Q: What does rev-vdW-DF2 give for SiN(C(CH₃)(NCH₃))(CH₃)(ads) on Ni(111) (remark: this method missed its lab check)?
A: The formation energy relative to CH₄(g), NH₃(g), SiH₄(g) and H₂(g) is 2.22 eV.

Task: estimate the DFT (r2SCAN) result for erbium incorporated on the aluminum sublattice (Er_Al) in cubic aluminum arsenide.
Answer: shortest Er–As separation, defect charge 0 2.66 angstrom and off-centre displacement of the Er atom at charge 0 0.16 angstrom

Task: estimate the DFT (r2SCAN) result for an isolated Cu atom dissolved in low-density a-SiO₂ (charge +2, Fermi level at mid-gap, mean over cells' lowest sites) (remark: not checked against measurements; the glass is a bond-switching model).
Answer: dissolution energy relative to bulk Cu 5.33 eV and E_sol vs. isolated Cu atom 1.43 eV

Task: estimate the r²SCAN+rVV10 result for lanthanum and tantalum co-doped tetragonal-phase Hf₀.₅Zr₀.₅O₂ (P42/nmc), at 6.25% and 6.25% of cation sites, respectively (clamped to the polar phase's (001) plane at 0% biaxial strain, in its own lowest orientation, one quasi-random Hf14Zr14La2Ta2O64 cell) (remark: the tetragonal cell is distorted, and is tetragonal only on average).
Answer: CN_eff(Ta) 5.2, average bond distance of Ta to its bonded neighbors 1.967 angstrom, CN_eff(O) 3.1 and average bond distance of O to its bonded neighbors 2.131 angstrom

Q: What does DFT (PBEsol) give for perovskite CaTiO3 ((001) film at +2% biaxial strain, space group Pmn21, pseudocubic axes a ≤ b) (remark: the same calculation in PBEsol on the r2SCAN+rVV10 structure missed its lab check)?
A: The ε∞ along a is 5.76, the optical dielectric constant along the b axis is 5.76 and the ε∞ (E ∥ c) is 6.07.

Q: What does r²SCAN with a full core hole give for an O atom (neighbours Ga at 1.85 Å (which has 5 O), In at 2.07 Å (6 O), In at 2.17 Å (6 O)) in amorphous 4:1:1 indium-gallium-zinc oxide (defect-free, quenched sample 4, 1 eV broadening, energy scale calibrated to ZnO's measured peak) (remark: such values missed their lab check; a learned potential made the glass)?
A: The O K-edge absorption threshold (taken at a cross-section of 0.25 Mb) is 532.30 eV, the E_centroid (O K-edge XAS, 528–548 eV) is 538.47 eV, the 1st peak energy in O K-XANES (of 2 peaks) is 534.0 eV and the energy of the 2nd of 2 maxima in the oxygen K-edge X-ray absorption spectrum is 538.7 eV.

Task: estimate the r²SCAN ΔSCF on r²SCAN+rVV10 geometries result for a surface Ni atom (bonded to 6 Al and 4 Ni, and to Ti of the adsorbate; 0.2 Å below the adsorbate-free surface's top heavy atom) beside intact adsorbed TiCl4 on clean NiAl(110) (coverage 1.08 per nm²) (remark: its lab check passed, but had no case like this).
Answer: Fermi-referenced Ni 2p3/2 XPS binding energy calibrated to a single measured peak 853.50 eV, binding energy offset of the nickel 2p3/2 photoemission peak from the substrate's own peak 0.63 eV, ΔBE_initial(Ni 2p3/2) vs. substrate peak 0.71 eV and relaxation contribution to the Ni 2p3/2 chemical shift with respect to the substrate peak -0.08 eV

Task: estimate the r²SCAN+rVV10//rev-vdW-DF2 result for Al(N(CH₃)₂)Cl₂(ads) on Al₃Ta(110) with outermost Al layer (remark: the same calculation in rev-vdW-DF2 missed its lab check on binding energies).
Answer: harmonic-oscillator adsorption free energy at 10 Pa, 200 °C -1.47 eV, harmonic-oscillator adsorption free energy at 10 Pa, 300 °C -1.18 eV and harmonic-oscillator adsorption free energy at 10 Pa, 400 °C -0.90 eV

Q: What does LAK on r²SCAN geometries give for an O atom (bonded to 4 In at 2.16 to 2.22 Å) in amorphous In-Zn-O with In:Zn = 1:1 (defect-free, quenched sample 1) (remark: such values missed their lab check; a learned potential made the glass)?
A: The C_Q(¹⁷O) is -0.85 MHz.

Q: What does rev-vdW-DF2//r²SCAN+rVV10 give for the reaction P (adatom) + Si (top layer) → P (top layer) + Si (adatom) (an adatom's exchange into the top layer) on clean Si(001)-2×1, strained by +1.5% in its plane (2.44 nm² cell) (remark: not checked against measurements; a bare dimer is flat rather than buckled in some state; on this stretched face a flat dimer may be lower)?
A: The activation energy is 0.84 eV and the ΔE‡_rev is 0.28 eV.

Task: estimate the optB88-vdW//r²SCAN+rVV10 result for bis(ethylcyclopentadienyl)ruthenium adsorbed on a full inhibitor layer of thiophene (bound by thiophene → C4H4S*; 2.5 per nm²), less one molecule per cell, on bare Ru(0001) (1.57 nm² cell) (remark: not checked against measurements).
Answer: molecular E_ads, negative for exothermic adsorption -1.29 eV

Task: estimate the r²SCAN+rVV10 result for one Al atom on free-standing monolayer 1H-MoS₂ with one S vacancy in the top face, under 2% biaxial tensile strain (remark: this method missed its lab check).
Answer: depth of the deepest binding site below the free-atom energy (positive if bound) 3.19 eV, saddle-point energy for permeation relative to the free atom -0.04 eV, E_f at the lowest-energy site (μ_Al = bulk Al) 0.55 eV, transition-state energy for passing through the sheet, relative to bulk Al 3.69 eV, ΔE_min (ref. adatom on pristine sheet) -1.30 eV and energy at the through-sheet saddle point with respect to an adatom on the defect-free sheet 1.85 eV

Task: estimate the r²SCAN ΔSCF on r²SCAN+rVV10 geometries result for a Zr atom (bonded to 4 N, and to Al of the surface) of intact adsorbed Zr(NMe2)4 on clean RuAl(110) (coverage 1.00 per nm²) (remark: its lab check passed, but had no case like this; its calibration, in a metal, may not carry over; less sure for a transition metal in a compound).
Answer: Fermi-referenced Zr 3d5/2 XPS binding energy calibrated to a single measured peak 180.02 eV

Q: What does r²SCAN with a full core hole give for an O atom (neighbours Ga at 1.93 Å (which has 4 O), Zn at 1.98 Å (4 O), Zn at 1.99 Å (5 O), In at 2.17 Å (6 O); 2.52 Å from the defect) at an O vacancy (charge 0; the missing O was bonded to 1 In, 1 Ga and 2 Zn; nearest metals Zn at 1.5 Å, Ga at 1.7 Å, In at 1.9 Å, Zn at 2.6 Å and Zn at 3.6 Å) in amorphous 2:1:2 indium-gallium-zinc oxide (1 eV broadening, energy scale calibrated to ZnO's measured peak) (remark: not checked against measurements; a learned potential made the glass)?
A: The O K-edge absorption cross section at the 1st of 3 peaks is 1.08 Mb, the O K-edge absorption cross section at the 2nd of 3 peaks is 0.75 Mb and the O K-edge XANES intensity at the top of peak 3 of 3 (as a cross section) is 0.40 Mb.

Task: estimate the DFT (r2SCAN) result for an O atom (bonded to 1 In, 1 Ga and 1 Zn; to 1 In, 1 Ga and 2 Zn without the defect; 2.39 Å from the defect) at an O vacancy (charge +2; the missing O was bonded to 3 In and 1 Ga; nearest metals In at 2.2 Å, Ga at 2.2 Å, In at 2.4 Å, In at 2.9 Å and Zn at 3.5 Å) in amorphous InGaZnO4 (remark: such values missed their lab check; a learned potential made the glass).
Answer: C_Q(¹⁷O) 5.22 MHz and EFG tensor asymmetry 0.58

Task: estimate the DFT (LDA) result for magnesium-doped ZnO, hexagonal BN-like polymorph with planarity enforced, 33.3% cation-site doping (clamped to the wurtzite phase's (0001) plane at -3% biaxial strain, one quasi-random Zn32Mg16O48 cell) (remark: not checked against measurements).
Answer: ΔE relative to the wurtzite film 356.4 meV per formula unit